Simulation summary

intermetallic AuSnBi (R3̄m, no. 166) was studied in LDA, where its near-Fermi-level density of states (DOS, window half-width ≈ 0.2 eV) equals 0.410 states/eV per atom.
Eu2Zn2SiGe (P-6m2) was studied in mBEEF (remark: doubtful: the average over energy may be far from the value at the Fermi level itself, and can even change the other way), where its near-Fermi-level density of states (DOS, window half-width ≈ 0.2 eV) equals 1.085 states/eV per atom.
intermetallic VMo₃Au₂ (P1, no. 1) (fixed Nb₃VAu₂ cell) was studied in r²SCAN, where its near-Fermi-level density of states (DOS, window half-width ≈ 0.2 eV) equals 0.700 states/eV per atom.
Ni5GaP (P4/mmm) (+2% biaxial strain in the (100) plane) was studied in v2-sregTM, where its near-Fermi-level density of states (DOS, window half-width ≈ 0.2 eV) equals 0.196 states/eV per atom.
intermetallic CrMn₂Fe (Fm3̄m, no. 225) was studied in vdW-DF-C09 (remark: doubtful), where its near-Fermi-level density of states (DOS, window half-width ≈ 0.2 eV) equals 1.082 states/eV per atom, its Fermi-surface average of v_F equals 1.821 10⁵ m/s, its electron spin polarization in an energy window around E_F equals 40.43 % and its maximum spin magnetic moment on a single atom equals 2.296 Bohr magnetons.
Within LDA, intermetallic Fe₄CoPd₂Ni (I4/mmm, no. 139) (biaxially strained by +2.4% in the (001) plane) is found to have a near-Fermi-level density of states (DOS, window half-width ≈ 0.2 eV) of 0.854 states/eV per atom, an electron spin polarization in an energy window around E_F of -46.55 %, a maximum spin magnetic moment on a single atom of 2.688 Bohr magnetons, a magnetocrystalline anisotropy K per atom (K > 0 for an easy axis) of 0.000 meV per atom, a MCA energy density (+ easy axis, − easy plane) of 0.003 MJ/m³ and an orbital moment m_orb of the most strongly magnetic element of 0.065 Bohr magnetons.
Within rVV10, Rb₂NbBr₂I₄ (I4/mmm, no. 139) is found to have a near-Fermi-level density of states (DOS, window half-width ≈ 0.2 eV) of 1.019 states/eV per atom.
the iron manganese boride Fe₂MnB₂ (P4/mbm, no. 127) was studied in r²SCAN, where its near-Fermi-level density of states (DOS, window half-width ≈ 0.2 eV) equals 0.336 states/eV per atom, its electron spin polarization in an energy window around E_F equals 50.04 % and its maximum spin magnetic moment on a single atom equals 2.959 Bohr magnetons.
Within PBEsol, the potassium titanium nitride K₂TiN₂ (P3̄m1, no. 164) (biaxially strained by +1.2% in the (0001) plane) is found to have a near-Fermi-level density of states (DOS, window half-width ≈ 0.2 eV) of 0.458 states/eV per atom, a strain-induced change in total energy of 2.808 meV per atom and an average in-plane stress (tensile positive) of 2.086 GPa.
intermetallic ScVIr₆ (P4/mmm, no. 123) (shear strain of +1.5% between the [100] and [001] directions) was studied in LDA, where its near-Fermi-level density of states (DOS, window half-width ≈ 0.2 eV) equals 0.782 states/eV per atom.
Within vdW-DF-cx, the hafnium tungsten nitride HfW₃N₄ (C2/m, no. 12) is found to have a near-Fermi-level density of states (DOS, window half-width ≈ 0.2 eV) of 0.384 states/eV per atom.
Within LDA, VWCN (P3m1, no. 156) (+0.8% uniaxial deformation along [11̄00]) is found to have a near-Fermi-level density of states (DOS, window half-width ≈ 0.2 eV) of 0.551 states/eV per atom.
Within PBEsol, the iridium platinum palladium silicide IrPt₂PdSi₄ (Pm, no. 6) (biaxially strained by +1% in the (010) plane) is found to have a near-Fermi-level density of states (DOS, window half-width ≈ 0.2 eV) of 0.228 states/eV per atom, a strain-induced change in total energy of 2.244 meV per atom and an average in-plane stress (tensile positive) of 2.212 GPa.
SrTi2HfO6 (P-6m2) (on the lattice of SrAl2HfO6) was studied in r²SCAN, where its near-Fermi-level density of states (DOS, window half-width ≈ 0.2 eV) equals 0.234 states/eV per atom, its electron spin polarization in an energy window around E_F equals 56.95 % and its maximum spin magnetic moment on a single atom equals 0.839 Bohr magnetons.
Within r²SCAN, the yttrium cobalt silicide YCoSi₂ (Cmcm, no. 63) (fixed LaCoSi₂ cell) is found to have a near-Fermi-level density of states (DOS, window half-width ≈ 0.2 eV) of 0.480 states/eV per atom.
BaVMnP2 (I-4m2) (-2.25% biaxial strain in the (001) plane) was studied in HSE06 (remark: doubtful), where its near-Fermi-level density of states (DOS, window half-width ≈ 0.2 eV) equals 0.175 states/eV per atom, its electron spin polarization in an energy window around E_F equals -81.37 % and its maximum spin magnetic moment on a single atom equals 3.708 Bohr magnetons.
Within r²SCAN, GeSbTe₃ (P2₁/m, no. 11) (remark: doubtful) is found to have a near-Fermi-level density of states (DOS, window half-width ≈ 0.2 eV) of 0.536 states/eV per atom.
Within r²SCAN, NdZnIn3 (I4mm) is found to have a near-Fermi-level density of states (DOS, window half-width ≈ 0.2 eV) of 1.065 states/eV per atom, an electron spin polarization in an energy window around E_F of 77.34 % and a maximum spin magnetic moment on a single atom of 3.052 Bohr magnetons.
the molybdenum tungsten germanide MoW₂Ge (Ama2, no. 40) (fixed MoCr₂Ge cell) was studied in mBEEF, where its near-Fermi-level density of states (DOS, window half-width ≈ 0.2 eV) equals 0.379 states/eV per atom.
intermetallic Y₅CoHg₄ (P4/mmm, no. 123) was studied in PBEsol, where its near-Fermi-level density of states (DOS, window half-width ≈ 0.2 eV) equals 0.919 states/eV per atom, its electron spin polarization in an energy window around E_F equals -2.01 % and its maximum spin magnetic moment on a single atom equals 0.984 Bohr magnetons.
the cadmium zirconium nitride CdZr₃N (Cmcm, no. 63) was studied in PBEsol, where its near-Fermi-level density of states (DOS, window half-width ≈ 0.2 eV) equals 0.560 states/eV per atom, its Hill-averaged shear modulus G_H equals 69.89 GPa, its E_VRH equals 178.3 GPa, its Poisson's ratio (Voigt–Reuss–Hill average) equals 0.276, its aggregate compressional wave velocity V_P equals 5.504 km/s and its isotropic aggregate V_S equals 3.063 km/s.
Within r²SCAN, the zirconium nickel germanide ZrNiGe (P4/nmm, no. 129) (at p = 15 GPa) is found to have a near-Fermi-level density of states (DOS, window half-width ≈ 0.2 eV) of 0.457 states/eV per atom.
Within BEEF-vdW, intermetallic TiNbMo₅ (Fmm2, no. 42) is found to have a near-Fermi-level density of states (DOS, window half-width ≈ 0.2 eV) of 0.825 states/eV per atom.
Within HSE06, the scandium nickel gallium germanide Sc₃NiGa₃Ge₂ (P6̄2m, no. 189) is found to have a near-Fermi-level density of states (DOS, window half-width ≈ 0.2 eV) of 0.394 states/eV per atom.